Simulation summary

Calculations on BaCd2Sb2 [Pnma] with r²SCAN yield a formation energy of -0.7 eV/atom.